According to r²SCAN, HfPdPtZn (I$\bar{4}$m2) has a real part of the dielectric constant at a wavelength of 633 nm of 4.0 and an imaginary relative permittivity (2nk) at 633 nm of 22.
At the r²SCAN level, Hf3CuAu2Al3 (P-62m) shows a real part of the dielectric constant at a wavelength of 633 nm of 4.8 and an imaginary relative permittivity (2nk) at 633 nm of 23.
At the r²SCAN level, tantalum trialuminide (I4/mmm) shows a real part of the dielectric constant at a wavelength of 633 nm of 0.60 and an imaginary relative permittivity (2nk) at 633 nm of 23.
According to r²SCAN, HfSn$_{2}$ (P6$_{2}$22) has a real part of the dielectric constant at a wavelength of 633 nm of -0.27 and an imaginary relative permittivity (2nk) at 633 nm of 26.
At the r²SCAN level, UCo (I2$_{1}$3) shows a real part of the dielectric constant at a wavelength of 633 nm of 5.4 and an imaginary relative permittivity (2nk) at 633 nm of 45.
According to r²SCAN, ZrTiCSe (P$\bar{6}$m2) has a real part of the dielectric constant at a wavelength of 633 nm of 1.9 and an imaginary relative permittivity (2nk) at 633 nm of 10.
At the r²SCAN level, SrPd$_{4}$Si$_{4}$ (I4/m) shows a real part of the dielectric constant at a wavelength of 633 nm of 16 and an imaginary relative permittivity (2nk) at 633 nm of 16.
According to r²SCAN, Zr$_{2}$Ta$_{3}$W (R$\bar{3}$m) has a real part of the dielectric constant at a wavelength of 633 nm of 6.6 and an imaginary relative permittivity (2nk) at 633 nm of 26.
According to r²SCAN, Pd$_{4}$GaBi$_{5}$ (C2/m) has a real part of the dielectric constant at a wavelength of 633 nm of -7.9 and an imaginary relative permittivity (2nk) at 633 nm of 24.
At the r²SCAN level, ScMnCu4Al2 (P4/mmm) shows a real part of the dielectric constant at a wavelength of 633 nm of -6.5 and an imaginary relative permittivity (2nk) at 633 nm of 13.
At the r²SCAN level, La$_{3}$Au$_{2}$Ga$_{3}$ (Cmcm) shows a real part of the dielectric constant at a wavelength of 633 nm of -0.67 and an imaginary relative permittivity (2nk) at 633 nm of 17.
According to r²SCAN, LaY$_{2}$In$_{6}$ (P6/mmm) has a real part of the dielectric constant at a wavelength of 633 nm of -3.1 and an imaginary relative permittivity (2nk) at 633 nm of 26.
According to r²SCAN, Y$_{3}$Cu$_{4}$Ag$_{2}$ (C2/m) has a real part of the dielectric constant at a wavelength of 633 nm of -12 and an imaginary relative permittivity (2nk) at 633 nm of 9.1.
At the r²SCAN level, Mg$_{2}$Ag$_{3}$Zn$_{2}$ (C2/m) shows a real part of the dielectric constant at a wavelength of 633 nm of -10 and an imaginary relative permittivity (2nk) at 633 nm of 20.
At the r²SCAN level, AgAu7Ga2Sn2 (I4/mmm) shows a real part of the dielectric constant at a wavelength of 633 nm of -21 and an imaginary relative permittivity (2nk) at 633 nm of 17.
According to r²SCAN, KAu$_{4}$In$_{2}$ (I4/mcm) has a real part of the dielectric constant at a wavelength of 633 nm of -2.8 and an imaginary relative permittivity (2nk) at 633 nm of 12.